BEEF-vdW predicts that tetragonal MgPdAu<sub>6</sub> (space group No. 139) has a density of states within about 0.2 eV of the Fermi energy of 0.301 states/eV per atom.
MS-B86bl gives a neutral iron vacancy in cubic Ba<sub>2</sub>FeTaO<sub>6</sub> (space group No. 225) (40-atom cell) (remark: not the ground state) a M<sub>tot</sub> per cell of 14.07 μ_B and a maximum spin magnetic moment on a single atom of 3.733 μ_B.
r²SCAN predicts that cubic Hf<sub>2</sub>RuRh (space group No. 225) has an enthalpy of formation of -0.85 eV/atom.
PBE0 gives neutral aluminum on the yttrium site in trigonal YSc<sub>2</sub>Al<sub>3</sub>N<sub>6</sub> (space group No. 164) (48-atom cell) a calculated largest energy gap near the Fermi level of 1.987 eV and a calculated occupied-unoccupied gap of 1.987 eV.
GGA-PBEsol predicts that the (11-20) surface of Cr2GaC (space group R-3m) (5.7 Å film) has a specific surface energy of 2.60 J m-2.
HISS predicts that a (110)-oriented surface of cubic Mn<sub>2</sub>IrSi (space group No. 216) (4.1 Å film) has a magnetic moment per atom of 2.26 μB/atom.
HISS gives the (010) surface of W2Si (space group Fddd) (6.3 Å film) an E<sub>vac</sub> − E<sub>F</sub> of 4.24 eV.
GGA-PBEsol predicts that monoclinic Cu<sub>2</sub>Ga<sub>4</sub>P<sub>2</sub>Se<sub>3</sub>S (space group No. 5) has a bulk modulus K of 78 GPa.
EAM (force field) predicts that Ta3W2Mo3 (space group Immm) (remark: without LO-TO splitting) has a highest Γ-point phonon frequency of 238 1/cm.
r²SCAN gives a (110)-oriented surface of tetragonal La<sub>4</sub>PdAg<sub>3</sub> (space group No. 123) (7.9 Å film) a density of states within about 0.2 eV of the Fermi energy of 1.005 states/eV per atom.
HSEsol gives a substitutional boron impurity at the carbon site in tetragonal Ti<sub>6</sub>C<sub>2</sub>O (space group No. 136) (12.5% B) a density of states within about 0.4 eV of the Fermi energy of 0.387 states/eV per atom.
GGA-PBEsol gives a (010)-oriented surface of monoclinic SrVO<sub>3</sub> (space group No. 11) (7.9 Å film) a CBM depth below vacuum of 2.51 eV.
HSE gives tetragonal Hg<sub>2</sub>STe (space group No. 122) (remark: doubtful: it includes the strain energy of another functional's geometry) an enthalpy of formation of -0.24 eV/atom.
HSE predicts that a substitutional selenium impurity at the sulfur site (5-fold site) in orthorhombic Na<sub>3</sub>POS<sub>3</sub> (space group No. 36) (16.7% Se) has a unit-cell parameter a of 9.612 Å, a cell length b of 11.82 Å, a c-axis length of 5.948 Å, an average distance from the dopant site to its nearest neighbor of 2.235 Å and a relative change in volume per atom of 2.560 %.
r²SCAN predicts that a (110)-oriented surface of cubic MgPtCuIn (space group No. 216) (9.0 Å film) has an average distance from each atom to its closest neighbor of 2.672 Å, a slab thickness between the outermost nuclei of 7.680 Å and a minimum distance between any two atoms of 2.631 Å.
HSE gives pyrite-type IrO<sub>2</sub> a density of states within about 0.4 eV of the Fermi energy of 0.531 states/eV per atom.